First-principles data

Q: What does r2SCAN+rVV10 give for a nickel dopant on a gallium site (site 2 of 6) in ordered Ga$_{0.75}$Al$_{0.25}$P$_{0.75}$Sb$_{0.25}$ [P3m1] (substituted fraction x = 1/18)?
A: The substitution energy is 0.13 eV.

Task: estimate the DFT (LDA) result for Cr substituting for Pt in A15 Nb3Pt [Pm-3n] (1 in 8) (remark: doubtful: it includes the strain energy of another functional's geometry).
Answer: substitution energy 1.57 eV

Q: What does DFT (LDA) give for an antimony dopant on a mercury site (site 1 of 2) in AgBHg$_{2}$Se$_{4}$ [I$\bar{4}$] (substituted fraction x = 1/8) (remark: doubtful: it includes the strain energy of another functional's geometry)?
A: The substitution energy is 1.63 eV.

Task: estimate the SevenNet-l3i5 (machine-learned potential) result for Zn substituting for Ta (6-fold site) in Ta3B2 [P4/mbm] (1 in 18).
Answer: substitution energy 2.61 eV